Formula; Space group; System; Functional; Remark; Result
Al5As6In; C2, monoclinic; V_As^{×} center (next to 3 Al and 1 In), 48-atom cell, from the pure elements; DFT-PBEsol; -; defect formation enthalpy ΔHf 3.37 eV
N4W3Zr3 (100) surface; C2, monoclinic; 7.8 Å film; hybrid DFT (HSE06); -; work function Φ 3.45 eV
Co2MoPt (100) surface; I-4m2, tetragonal; 5.5 Å film; BLYP; -; net spin moment 0.66 μB per atom
GaLa2Rh (010) surface; P21/m, monoclinic; 3.9 Å film; PET-OMAD-S (machine-learned potential); -; surface energy 0.89 J/m2
Ca2Ni2Zn; Immm; -; HISS; -; density of electronic states g(E) within roughly 0.4 eV on either side of the Fermi level 0.339 states/eV per atom
La2PtGa; P21/m; (010) surface, 10.8 Å film; PET-MAD-S 1.6 (machine-learned potential); -; surface energy 0.98 J/m2
P2Pt2SrY; P-3m1, trigonal; Pt_Y^{×} center, 24-atom cell; DFT (r2SCAN); -; density of electronic states g(E) within roughly 0.4 eV on either side of the Fermi level 0.363 states/eV per atom
MoSiZr (001) surface; Pnma, orthorhombic; 16.3 Å film; HSE03; doubtful: it includes the strain energy of another functional's geometry; surface energy 2.63 J/m2